Computed values

With AK13, we obtain for InYAl2N4 in P3m1 (-1.5% biaxial strain in the (0001) plane) a calculated band gap of 2.24 eV.

Calculations on CdHg3S4 in P-43m (on the lattice of MgHg3S4) with DFT-HSE06 yield a calculated band gap of 0.84 eV.

With DD-r2SCANH, we obtain for ordered Mg0.5Zn0.5S0.5Se0.5 in Pm (ε_biax = +1.6% in the (001) plane, all other strains zero) a calculated band gap of 3.62 eV.

With OFR2, we obtain for MnFe5Cd4 in P4/mmm (in the MnFe5Ga4 lattice) a calculated band gap of 0.00 eV.

Calculations on SnPd2SeS2 in C2/m with PBEsol+DMFT yield a calculated band gap of 0.00 eV.

With DFT (LDA), we obtain for Ca3Ga4Si2 in C2/m (+2% uniaxial strain along [100]) a calculated band gap of 0.00 eV.

Calculations on XeC2O4F2 in C2/m (P = 1.5 GPa) with DD-RSH-CAM yield a calculated band gap of 7.71 eV.

Calculations on C7H5Cl2NO2 in P-1 (in the C7H5Br2NO2 lattice) with HSE06+D3(BJ) yield a calculated band gap of 3.83 eV.

With DFT-HSE06, we obtain for YLu5Ru4Ni2 in I4/mmm (P = 3 GPa) a calculated band gap of 0.00 eV.

Calculations on Ba5BiPO2 in Cm with DFT-HSE06 yield a calculated band gap of 1.72 eV.

Calculations on Zr2TiCo2Si3 in Cmc21 (-1% equibiaxial strain in (001)) with DFT-r2SCAN yield a calculated band gap of 0.00 eV.

With DFT-HSE06, we obtain for Cs2In3I2Br3 in C2/m a calculated band gap of 2.76 eV.

With DFT-r2SCAN, we obtain for CH4N2Se in Pmc21 (applied [100]–[001] shear of +3.6%) a calculated band gap of 3.29 eV.

With DFT-HSE06, we obtain for Cs2KRbMg2Cd2Sb4 in Fmm2 (-1.2% uniaxial strain along [100]) a calculated band gap of 0.82 eV.

With RS-DDH, we obtain for SiO2 in I41/amd (initial structure: I41/amd) a calculated band gap of 10.89 eV. In the lab, SiO2 (amorphous) shows a band gap of 8.9 eV (approximate).

Calculations on anti-NiAs-type NbN (pressure: 1.5 GPa, input prototype: NiAs) with DFT-HSE06 yield a calculated band gap of 0.00 eV. Experiment gives NbN (phase not stated) at ambient pressure a band gap of 0 eV (a metal, no gap).